crystal & space group & case & method & result \\
\hline
(100) MgPb2S3 surface & Immm & 7.9 Å film & GGA-PBEsol & surface formation energy 0.54 J/m^2 \\
ScFe4Si2 & P42/mnm & (001) surface, 9.3 Å film & mTASK & D(E) averaged from about 0.2 eV below to about 0.2 eV above EF 0.546 states/eV per atom; spin polarization ratio near the Fermi energy -21.65 %; maximum site-projected spin moment 2.914 μB \\
SrScAgTe3 & P21/m & Cd replacing Ag, 1 in 4 & PET-MAD-S 1.6 (machine-learned potential) & substitutional energy -0.07 eV \\
(010) Mg2La3In4 surface & C2/m & 7.4 Å film & GGA-PBEsol & work function 3.70 eV \\
Ba4N2HBr & R-3m & (11-20) surface, 8.0 Å film & HISS & computed bandgap 1.68 eV \\
Sr2RhPtN & P4/mmm & - & r²SCAN & lattice parameter a 5.343 Å; unit cell dimension c 3.732 Å \\
Y4BiTe3 & Cmmm & neutral vacancy on the Bi sublattice, 32-atom cell, from the pure elements & r²SCAN & E_form 3.05 eV \\
Hf2NiAl3 & P63/mmc & Mo replacing Hf, 1 in 12 & TASK & D(E) averaged from about 0.4 eV below to about 0.4 eV above EF 0.642 states/eV per atom \\
(001) BaPdSn surface & P213 & 10.6 Å film & HISS & computed bandgap 0.00 eV \\
(110) ordered Hf2.5Zr0.5Co2 surface & P4/mmm & 8.9 Å film & GGA-PBEsol & net magnetization 0.00 μB per atom \\
MgNbPt2 & P4/mmm & neutral H at an interstitial site, 32-atom cell & HSE06 & D(E) averaged from about 0.4 eV below to about 0.4 eV above EF 0.303 states/eV per atom \\
Li6UO6 & R-3m & (10-11) surface, 15.5 Å film & TASK & ionization potential 4.67 eV \\